Calculations on HfCl$_{4}$ adsorbed on GaN(0001) with 3/4 ML F (three F per four top Ga atoms) (coverage 0.95 × 10¹⁴ cm⁻², molecular state) with HSE06-D3//r²SCAN+rVV10 (remark: not checked against measurements; the slab has an unscreened polarization field; a bond of the surface opens) yield an adsorption energy (negative if bound) of -3.21 eV.
With RPBE-D3//r²SCAN+rVV10, we obtain for NbF$_{5}$ adsorbed on the α-cristobalite SiO$_{2}$ (101) surface (4.9 single silanols nm⁻²) (coverage 0.61 × 10¹⁴ cm⁻², molecular state) (remark: the same calculation in r2SCAN+rVV10 missed its lab check; counts from the monomer, though the vapour can be largely dimers) an adsorption energy (negative if bound) of -0.83 eV.
Calculations on ZrCl$_{4}$ on monoclinic HfO$_{2}$(001) after fluorination to 7.6 bridging F per square nanometre (coverage 0.95 × 10¹⁴ cm⁻², molecular state) with ωB97M-V//r²SCAN+rVV10 (remark: not checked against measurements; one of several forms of this termination; the surface is metastable, as it has a lower form) yield an adsorption energy (negative if bound) of -2.69 eV.
With RPA+rSE@PBEsol//r²SCAN+rVV10, we obtain for Mo(CO)6 adsorbed on Si0.5Ge0.5(100)-(2×1), with one H on each dimer atom (coverage 0.82 per nm², intact) (remark: not checked against measurements; one random arrangement of the alloy) an adsorption energy (negative if bound) of -0.45 eV.
With ωB97M-V//r²SCAN+rVV10, we obtain for TaCl$_{5}$ adsorbed on H-terminated Si(100)-(2×1) with one H per dimer atom (coverage 0.85 × 10¹⁴ cm⁻², molecular state) (remark: not checked against measurements) an adsorption energy (negative if bound) of -0.86 eV.
Calculations on Ru(EtCp)2 adsorbed on Ru(10-15) precovered with 1.2 (EtCp) per nm² (1.69 nm² cell) with RPBE//rev-vdW-DF2 (remark: the same calculation in rev-vdW-DF2 missed its lab check on clean surfaces; an adsorbed state may be short-lived) yield an adsorption energy E$_{ads}$ (negative = bound) of 0.87 eV and an adsorption energy relative to that on the clean surface (positive = destabilized) of 0.57 eV.
Calculations on 1,3-diisopropyltriazene adsorbed on hydroxylated α-Al2O3(0001), with 15.3 bridging OH per nm² (coverage 0.73 × 10¹⁴ cm⁻², molecular state) with HSE06-D3//r²SCAN+rVV10 (remark: not checked against measurements) yield an adsorption energy (negative if bound) of -1.20 eV.
Calculations on HfF$_{4}$ on an a-Si$_{3}$N$_{4}$ slab with 4.3 NH$_{2}$ and 4.3 NH per nm² (coverage 0.86 × 10¹⁴ cm⁻², molecular state) with r²SCAN+rVV10 (remark: not checked against measurements; one small patch, and a learned potential made the glass; the surface is metastable, as it has a lower form) yield an adsorption energy (negative if bound) of -2.20 eV.
With r²SCAN+rVV10, we obtain for NH adsorbed on bare monoclinic ZrO2(-111) (coverage 0.75 per nm², intact) (remark: not checked against measurements) an adsorption energy (negative if bound) of -2.39 eV.
With rev-vdW-DF2, we obtain for Al(N(CH$_{3}$)$_{2}$)2I/γ-TiAl(110) (Al-terminated) (remark: this method missed its lab check) an adsorption energy E$_{ads}$ (negative = bound) of -2.92 eV and an E$_{form}$ (ref. Al(s), CH$_{4}$(g), NH$_{3}$(g), HI(g), H$_{2}$(g)) of -0.62 eV.
With r²SCAN+rVV10, we obtain for Ti(OiPr)4 adsorbed on bare Ir(111) (coverage 0.63 × 10¹⁴ cm⁻², molecular state) (remark: this method missed its lab check) an adsorption energy (negative if bound) of -2.69 eV.
With r²SCAN+rVV10//rev-vdW-DF2, we obtain for HBr_ads on molybdenum (110) (remark: the same calculation in rev-vdW-DF2 missed its lab check) an adsorption energy E$_{ads}$ (negative = bound) of -0.58 eV.